Computed values

We ran r2SCAN ΔSCF on r2SCAN+rVV10 geometries on a C atom (in C4H8O; bonded to 2 H and 2 C; C-C 1.51 to 1.52 Å) of reacted butanal (inserted into a surface Si-O bond) on non-crystalline SiO2 carrying 4.1 OH per nm² of surface (coverage 0.69 per nm²) (remark: not checked against measurements; one small patch, and a learned potential made the glass; the surface is metastable, as it has a lower form; other products may be lower) and found that its core-level C 1s binding-energy shift (relative to C bonded to 2 H and 2 C in gaseous butanal, 1.50 and 1.52 Å from its heavy neighbours) is -0.66 eV, its initial-state part of the C 1s shift (relative to C bonded to 2 H and 2 C in gaseous butanal, 1.50 and 1.52 Å from its heavy neighbours) is 0.20 eV and its final-state (screening) part of the C 1s shift (relative to C bonded to 2 H and 2 C in gaseous butanal, 1.50 and 1.52 Å from its heavy neighbours) is -0.86 eV.
We ran HSE06 ΔSCF on r2SCAN+rVV10 geometries on a C atom (in C3H7Cl2Si; bonded to 2 H, C and Si) of reacted Si(nPr)Cl3 (split into C3H7Cl2Si (on Hf and O) and Cl (on Hf)) on hydroxylated (-111) face of monoclinic-phase HfO2 bearing 2.3 terminal and 2.3 bridging OH groups per square nanometer (coverage 0.76 per nm²) (remark: not checked against measurements; other products may be lower) and found that its core-level C 1s binding-energy shift (relative to C bonded to 2 H, C and Si in gaseous Si(nPr)Cl3) is -1.33 eV.
We ran PBEsol ΔSCF on r2SCAN+rVV10 geometries on a C atom (bonded to 3 C and Ru; one of 2 alike) of intact adsorbed tricarbonyl(2,3-dimethylbutadiene)ruthenium on Ru(0001), with a quarter layer of O in hcp hollows (2×2) (coverage 0.99 per nm²) (remark: not checked against measurements; at best metastable, as a reacted form is lower) and found that its core-level C 1s binding-energy shift (relative to C bonded to 3 C and Ru in gaseous Ru(dmbd)(CO)3, after adding the adsorbate-free surface's work function) is -0.88 eV.